Simulation summary

Task: estimate the DFT (r2SCAN) result for a neutral Pd vacancy (VPd) (site 1 of 4) in monoclinic Pd7Cu3 (C2/m) (30-atom cell).
Answer: density of electronic states g(E) within roughly 0.4 eV on either side of the Fermi level 0.992 states/eV per atom

Q: What does r2SCAN+D3(BJ) give for a neutral Sn vacancy (VSn) in orthorhombic HfSnTe4 (Cmc21) (36-atom cell)?
A: The mean outward displacement of first-shell atoms from the defect site is -0.073 angstrom and the max. displacement of host atoms is 0.234 angstrom.

Q: What does rev-vdW-DF2 give for monoclinic SrTeSe (Cc) (remark: doubtful: it includes the strain energy of another functional's geometry)?
A: The enthalpy of mixing ΔH_mix from the C2/c end members SrSe2 and SrTe2 is -4.699 meV atom⁻¹.

Q: What does DFT (r2SCAN) give for neutral Cu on the Mo site (CuMo) in tetragonal Ti4MoCu3 (P4/mmm) (32-atom cell, from the pure elements)?
A: The E_f is 0.2 eV.

Task: estimate the hybrid DFT (HSE06) result for a neutral C vacancy (VC) in cubic Hf2Rh6C (Fm-3m) (36-atom cell, from the pure elements) (remark: doubtful: it includes the strain energy of another functional's geometry).
Answer: E_f 0.9 eV

Task: estimate the DFT (PBEsol) result for the (11-20) hexagonal RbY2TlS4 surface (P-6m2) (4.0 Å film).
Answer: electron affinity (EA) 2.6 eV

Q: What does DFT (PBEsol) give for the (11-20) rhombohedral Mo4C3 surface (R3m) (7.5 Å film)?
A: The E_surf is 3.0 J/m2.

Task: estimate the rVV10 result for HfSnSe4 (P-1) (remark: doubtful: it relaxed to a cell whose proportions differ from the given one's by over 8%).
Answer: mean atomic volume 27 Å3/atom

Task: estimate the DFT (PBEsol) result for orthorhombic Ta4Cr3 (Cmmm).
Answer: density of electronic states g(E) within roughly 0.4 eV on either side of the Fermi level 0.848 states/eV per atom

Task: estimate the hybrid DFT (HSE06) result for the (101) surface of WMo4Si3 (I4/mcm) (4.4 Å film).
Answer: density of electronic states g(E) within roughly 0.2 eV on either side of the Fermi level 0.520 states/eV per atom

Task: estimate the DFT (r2SCAN) result for the (11-20) rhombohedral ordered In0.2Ga0.8P0.4Sb0.6 surface (R3m) (8.4 Å film).
Answer: electron affinity (EA) 3.9 eV

Task: estimate the DFT (PBEsol) result for a neutral In self-interstitial (In(i)) in tetragonal ordered Hf4.5Ti0.5In (P4/mmm) (24-atom cell).
Answer: density of electronic states g(E) within roughly 0.4 eV on either side of the Fermi level 0.887 states/eV per atom

Q: What does DFT (PBEsol) give for cubic LiNbIrAl (F-43m)?
A: The mean atomic volume is 14 Å3/atom.

Q: What does DFT (r2SCAN) give for the (11-20) surface of Al2AsSb (P3m1) (10.4 Å film)?
A: The ionization potential (IP) is 5.2 eV.

Task: estimate the TPSS result for orthorhombic Co2NiPd (Pmm2).
Answer: mean atomic volume 12 Å3/atom

Task: estimate the DFT (PBEsol) result for V2Ni10AsP (I4/mmm).
Answer: mean atomic volume 12 Å3/atom

Q: What does BLYP give for B2 PdAl (Pm-3m) (remark: doubtful)?
A: The density of electronic states g(E) within roughly 0.4 eV on either side of the Fermi level is 0.324 states/eV per atom.

Task: estimate the PBEsol+DMFT result for tetragonal Co3Ni4Cu (P4mm).
Answer: largest persistent d-electron local moment in the paramagnet 1.052 μ_B and largest unscreened (instantaneous) d-shell local moment 1.674 μ_B

Q: What does DFT (r2SCAN) give for In on the Hg site (InHg) in monoclinic HgGa2S2Se2 (C2) (1 in 5)?
A: The unit-cell edge length a is 8.065 angstrom, the b-axis lattice constant is 10.44 angstrom, the unit-cell edge length c is 5.713 angstrom, the mean dopant–neighbour distance over the 4 closest atoms is 2.630 angstrom and the lattice volume change on a per-atom basis is 1.373 %.

Task: estimate the DFT (PBEsol) result for trigonal NiAuSnBi (P3m1).
Answer: elastic modulus C13 77.74 GPa, elastic modulus C33 156.1 GPa, elastic modulus C44 38.68 GPa, isotropic Poisson ratio (VRH) 0.354, longitudinal acoustic velocity (polycrystalline average) 3.497 km s⁻¹ and transverse elastic wave velocity in the polycrystal 1.661 km s⁻¹

Task: estimate the DFT (PBEsol) result for tetragonal ScRu4Sn6 (I-42m).
Answer: bulk elastic modulus 135 GPa

Q: What does DFT (LDA) give for a neutral S self-interstitial (S(i)) in orthorhombic Rb2Pt3S4 (Fmmm) (36-atom cell, from the pure elements) (remark: doubtful: it includes the strain energy of another functional's geometry)?
A: The E_f is -0.3 eV.

Q: What does hybrid DFT (HSE06) give for the (100) tetragonal TaFePt2 surface (I4/mmm) (3.8 Å film)?
A: The calculated bandgap is 0.0 eV.

Q: What does BEEF-vdW give for eta-carbide Nb3Cr3C?
A: The density of electronic states g(E) within roughly 0.4 eV on either side of the Fermi level is 0.834 states/eV per atom.